Computed values

Pd2TiIn (space group Fm-3m), on the r2SCAN structure
functional: RPA
remark: from hcp Ti and fcc In
enthalpy of formation: -0.65 eV per atom